First-principles data

With r²SCAN, we obtain for Cu6Cr3RhMo4O24 (R-3) a ρ of 5.93 g cm⁻³, a formation energy with respect to competing phases of 23 meV atom⁻¹ and a cohesive energy per atom of 5.07 eV/atom.